{"compound": "interstitial La in amorphous Ru₅₀Ti₅₀", "system": "relaxed from the largest voids, mean over sites", "method": "PBEsol on r2SCAN geometries", "remark": "the same calculation in r2SCAN missed its lab check; a learned potential made the glass; single hops understate the barrier to diffusion", "smallest single-jump activation barrier [eV]": 1.28}
{"compound": "interstitial Nb in amorphous TaB₂", "system": "relaxed from the largest voids, mean over sites", "method": "RPBE on r2SCAN geometries", "remark": "the same calculation in r2SCAN missed its lab check; a learned potential made the glass; other atoms move most in some hops; single hops understate the barrier to diffusion", "smallest single-jump activation barrier [eV]": 2.97, "solution energy at the saddle point of the lowest-barrier hop, relative to bulk Nb [eV]": 2.69}
{"compound": "interstitial Na in amorphous Ru₅₀Ti₅₀", "system": "relaxed from the largest voids, mean over sites", "method": "r²SCAN", "remark": "this method missed its lab check; a learned potential made the glass; single hops understate the barrier to diffusion", "smallest single-jump activation barrier [eV]": 0.77}
{"compound": "interstitial La in amorphous W₅₀Si₂₀N₃₀", "system": "relaxed from the largest voids, mean over sites", "method": "r²SCAN", "remark": "this method missed its lab check; a learned potential made the glass; other atoms move most in some hops; some hops end in hardly any well; single hops understate the barrier to diffusion", "smallest single-jump activation barrier [eV]": 3.23, "solution energy at the saddle point of the lowest-barrier hop, relative to bulk La [eV]": 1.57}